## tetragonal Na5CoSO2 (No. 123), neutral sodium self-interstitial (Na_i), 36 atoms per supercell
DFT-PBE results
maximum host-atom displacement Δr_max: 0.150 Å

## indium antimonide, neutral oxygen at an interstitial site (O_i), 32 atoms per supercell
DFT (LDA) results
maximum host-atom displacement Δr_max: 0.468 Å

## rhombohedral InGaNSb (No. 160), neutral gallium self-interstitial (Ga_i), 28 atoms per supercell
DFT-PBEsol results
maximum host-atom displacement Δr_max: 1.928 Å

## orthorhombic InAl2As2Sb (No. 44), neutral hydrogen at an interstitial site (H_i), 30 atoms per supercell
DFT-r2SCAN results
maximum host-atom displacement Δr_max: 0.462 Å

## hexagonal WMoSe2Te2 (No. 187), neutral molybdenum self-interstitial (Mo_i), 24 atoms per supercell
rev-vdW-DF2 results
remark: doubtful: the cells may differ in a second way, such as a distortion that only some of them made, so their differences needn't come from the stated change
maximum host-atom displacement Δr_max: 1.275 Å

## triclinic GaAl2AsSb2 (No. 1), neutral gallium self-interstitial (Ga_i), 24 atoms per supercell
DFT-PBE results
maximum host-atom displacement Δr_max: 0.141 Å

## orthorhombic KHg2 (No. 74), neutral mercury self-interstitial (Hg_i), 24 atoms per supercell
DFT-r2SCAN results
maximum host-atom displacement Δr_max: 0.465 Å

## rhombohedral zinc silicon nitride (No. 160), neutral nitrogen vacancy (V_N) (next to 1 Si), 28 atoms per supercell
DFT-PBEsol results
maximum host-atom displacement Δr_max: 0.276 Å

## hexagonal EuCoPdAl9 (No. 187), neutral aluminum vacancy (V_Al) (2-fold site), 24 atoms per supercell
DFT-PBEsol results
maximum host-atom displacement Δr_max: 0.191 Å

## monoclinic ordered Si0.5Ge0.5 (No. 12), neutral copper at an interstitial site (Cu_i), -1% biaxial strain in the (11-20) plane (cubic {110}), 36-atom supercell
DFT-PBEsol results
maximum host-atom displacement Δr_max: 0.123 Å

## ilmenite-type lithium tantalate, neutral lithium self-interstitial (Li_i), 40 atoms per supercell
DFT-PBE results
maximum host-atom displacement Δr_max: 0.345 Å

## HfTiMo2Si4 (Pm), neutral N interstitial, 32-atom cell
DFT-r2SCAN results
maximum host-atom displacement Δr_max: 0.424 Å